compound; system; functional; remark; result
gaseous Al2(hmds)2(Me)2(NH2)2 in the saturated vapor over solid Al2(hmds)2(Me)2(NH2)2; molecular crystal, space group P21/c, 2 formula units per primitive cell, hypothetical packing copied from the Ga analogue; PBE0-D4//rev-vdW-DF2; "the same calculation in rev-vdW-DF2 missed its lab check on differences between like compounds; melting and decomposition are ignored; this method overstates metal-organics' vapor pressures, on average over tenfold; a very soft mode may overstate the entropy and pressure"; molar fraction at a saturation vapour pressure of 1 Torr 1
MgO (magnesia); rhodium-on-magnesium substitution, total magnetic moment 0 μB for q = +1 and 1 μB for q = 0; HISS; such values missed their lab check; "relaxation energy in charge state +1, from the equilibrium geometry of charge state 0 1.69 eV; Huang–Rhys factor in charge state +1, starting from the geometry of charge state 0 23; effective vibrational energy ħΩ of the charge +1 state along the +1/0 configuration coordinate 70 meV; relaxation energy in charge state 0, from the equilibrium geometry of charge state +1 1.82 eV; Huang–Rhys factor in charge state 0, starting from the geometry of charge state +1 25; effective vibrational energy ħΩ of the charge 0 state along the +1/0 configuration coordinate 68 meV"